DFT results

When a (11-20)-oriented surface of Li₂NbBiO₆ [R-3, rhombohedral] (thickness t = 7.8 Å) is calculated with BLYP (remark: doubtful: it includes the strain energy of another functional's geometry), the surface energy is 0.80 J/m2.

When a (001)-oriented surface of GeSnO₄ [P2₁/c, monoclinic] (thickness t = 10.3 Å) is calculated with r2SCAN+D3(BJ)-ATM (remark: doubtful: it includes the strain energy of another functional's geometry), the surface energy is 1.73 J/m2.

We ran r²SCAN on a (110)-oriented surface of rock-salt SnSe [Fm-3m, cubic] (thickness t = 19.2 Å) (remark: doubtful: it includes the strain energy of another functional's geometry) and found that its surface energy is 0.32 J/m2.

When a (001)-oriented surface of Nb₅Se₂S₂ [C2/m, monoclinic] (thickness t = 20.8 Å) is calculated with PET-MAD-S 1.6 (machine-learned potential), the surface energy is 0.70 J/m2.

When a (010)-oriented surface of α-PbO2-type SnO₂ (thickness t = 11.7 Å) is calculated with PET-MAD-S 1.6 (machine-learned potential), the surface energy is 1.61 J/m2.

When a (100)-oriented surface of B₃As₂Sb [Imm2, orthorhombic] (thickness t = 6.9 Å) is calculated with MACE-MPA-0 (machine-learned potential), the surface energy is 0.80 J/m2.

We ran GGA-PBEsol on a (010)-oriented surface of Nb₂AsP [Imm2, orthorhombic] (thickness t = 3.4 Å) (remark: doubtful: it includes the strain energy of another functional's geometry) and found that its surface energy is 2.09 J/m2.

We ran LDA on a (10-10)-oriented surface of Ta₅NbN₆ [P-62m, hexagonal] (thickness t = 4.5 Å) (remark: doubtful: it includes the strain energy of another functional's geometry) and found that its surface energy is 3.97 J/m2.

We ran rigid-ion Morse (force field) on a (0001)-oriented surface of CoTiO₃ [R-3, rhombohedral] (thickness t = 13.8 Å) and found that its surface energy is 0.98 J/m2.

When the (101) surface of CuO [P42/mmc] (7.7 Å film) is calculated with PBE+D3(BJ) (remark: doubtful: it includes the strain energy of another functional's geometry), the surface energy is 0.99 J/m2.

We ran GGA-PBEsol on a (010)-oriented surface of ZrGeSi [Fdd2, orthorhombic] (thickness t = 9.1 Å) (remark: doubtful: it includes the strain energy of another functional's geometry) and found that its surface energy is 1.79 J/m2.

When a (110)-oriented surface of TiNbC₂ [P4/mmm, tetragonal] (thickness t = 8.8 Å) is calculated with WC (remark: doubtful: it includes the strain energy of another functional's geometry), the surface energy is 1.65 J/m2.

When a (100)-oriented surface of RuCuAl₄ [I422, tetragonal] (thickness t = 12.0 Å) is calculated with LDA, the surface energy is 2.02 J/m2.

When a (0001)-oriented surface of 4H-Ag [P6₃/mmc, hexagonal] (thickness t = 4.7 Å) is calculated with LDA (remark: doubtful: it includes the strain energy of another functional's geometry), the surface energy is 1.16 J/m2. Experiment gives Ag (Fm-3m) a mean surface energy of 1.14 J/m² (crystal-vapor).

We ran CHGNet 0.3.0 (machine-learned potential) on a (010)-oriented surface of Ta₂AsP [Imm2, orthorhombic] (thickness t = 6.8 Å) and found that its surface energy is 1.37 J/m2.

We ran GGA-PBE on a (100)-oriented surface of Ni₃Fe [I4/mmm, tetragonal] (thickness t = 7.1 Å) and found that its surface energy is 2.28 J/m2.